orthorhombic NbO4V in #31, (2,2) superlattice by DFT (LDA) -> density of states within about 0.4 eV of the Fermi level 0.479 states/eV per atom, spin polarisation near the Fermi level 56.76 %, largest spin moment on one atom 1.212 μB
monoclinic AsBa2BiCd2F2 in #11, (2,2) superlattice by DFT-PBE -> energy of formation -1.80 eV/atom